r2SCAN meta-GGA gives YCuGa intermetallic (space group P-6m2, #187) an average atomic basin volume of yttrium from Bader analysis of 15.7 Å3, an average atomic basin volume of copper from Bader analysis of 19.6 Å3 and an average atomic basin volume of gallium from Bader analysis of 22.2 Å3. r2SCAN meta-GGA gives Ni3AuGa2 (space group P4/mmm) an average atomic basin volume of nickel from Bader analysis of 11.5 Å3, an average atomic basin volume of gold from Bader analysis of 17.7 Å3 and an average atomic basin volume of gallium from Bader analysis of 11.6 Å3. r2SCAN meta-GGA predicts that TiW intermetallic (space group P4/nmm, #129) has an average atomic basin volume of titanium from Bader analysis of 12.4 Å3 and an average atomic basin volume of tungsten from Bader analysis of 20.5 Å3. r2SCAN meta-GGA gives Sr2PdIn3 intermetallic (space group Cm, #8) an average atomic basin volume of strontium from Bader analysis of 20.9 Å3, an average atomic basin volume of palladium from Bader analysis of 29.6 Å3 and an average atomic basin volume of indium from Bader analysis of 31.6 Å3.